HSE06 hybrid DFT run on diamond cubic elemental silicon [Fd3̄m, cubic], substitutional nickel dopant (Ni_Si), charge -1, 1 unpaired electron (remark: rough, as its electronic state depends on the k-points) finished: on-site force constant of Ni (softest direction) = 8.0 eV/Å², on-site force constant of Ni (intermediate direction) = 10.0 eV/Å², on-site force constant of Ni (stiffest direction) = 15.9 eV/Å²